Calculated properties

reaction Co(acac)3* → Co(acac)2* + acac* on Si-terminated CoSi2(111) precovered with 2.0 acac per nm², 1.49 nm² cell, acac: acetylacetonate; rev-vdW-DF2 (remark: this method missed its lab check on clean surfaces' barriers; the surface itself rearranges; a lower path may have been missed; DFT didn't follow the whole path); activation energy from the adsorbed reactant 1.55 eV; ETS relative to the gas-phase reactant 0.63 eV
dissociation of adsorbed CH3CH(CH3)OH into adsorbed CH3CH(CH3)O and H on Cl-precovered Ir(111) (7.8 Cl atoms per nm²), cell cross-section 1.03 nm^2; optB88-vdW//rev-vdW-DF2 (remark: the same calculation in rev-vdW-DF2 missed its lab check on clean surfaces' barriers; the layer rearranges into a higher form than its reference, and a lower one may exist; the barrier may be too high, as the path starts above the reactants' lowest state; the search may have missed a lower arrangement of the layer); activation energy from the adsorbed reactant 1.36 eV